Simulation summary

Task: estimate the PBEsol result for Ta2W5 (R-3m).
Answer: density of states within about 0.4 eV of the Fermi level 0.413 states/eV per atom

Task: estimate the r2SCAN-L result for the (11-20) face of ordered In0.5Al0.5Se (R3m) (thickness t = 9.3 Å) (remark: doubtful: it includes the strain energy of another functional's geometry).
Answer: surface energy 0.3 J/m2

Q: What does HSE06 give for the (110) surface of Sc3RuPt2 (P4/mmm) (4.6 Å film) (remark: doubtful)?
A: The density of states within about 0.2 eV of the Fermi level is 0.544 states/eV per atom.

Q: What does vdW-DF3-opt1 give for a (010) surface slab of Ca2PPt (film thickness ~9 Å, plane indexed on the ordered lattice)?
A: The work function is 3.2 eV.

Task: estimate the PBEsol result for neutral Pd(Ni) (site 2 of 4) in CoNi9Pd2 (P4/mmm) (48-site supercell).
Answer: density of states within about 0.4 eV of the Fermi level 1.414 states/eV per atom, spin polarisation near the Fermi level -62.78 %, net spin moment of the cell 32.68 μB and largest spin moment on one atom 1.829 μB

Q: What does r2SCAN+D3(BJ)-ATM give for neutral V(S) (next to 2 Hf and 1 Zr) in Hf2S8TaZr (C2/m) (36-site supercell)?
A: The density of states within about 0.4 eV of the Fermi level is 0.372 states/eV per atom.

Q: What does r2SCAN+D3(BJ) give for Si substituting for N in VNCl4 (P-1) (1 in 6) (remark: doubtful: differences from other cells or methods may come from unequal k-meshes, smearings or other settings)?
A: The largest spin moment on one atom is 1.879 μB.

Task: estimate the PBEsol result for Al5CoCu3 (I-4m2).
Answer: volume 15 Å³/atom

Q: What does BLYP give for Ge2HfIrNi2 (P4mm)?
A: The density of states within about 0.4 eV of the Fermi level is 0.740 states/eV per atom.

Q: What does PBEsol+SOC give for the (110) face of AlAu2Ti (P4/mmm) (thickness t = 6.5 Å) (remark: doubtful)?
A: The density of states within about 0.2 eV of the Fermi level is 0.839 states/eV per atom.

Q: What does rVV10 give for S2Te4Zr3 (P3m1)?
A: The formation energy is -1.1 eV/atom.

Task: estimate the HSE06 result for a (110) surface slab of Ca4MgSr (about 8 Å thick, orientation given in the ordered crystal's axes, with cadmium in place of the outermost calcium).
Answer: work function 3.0 eV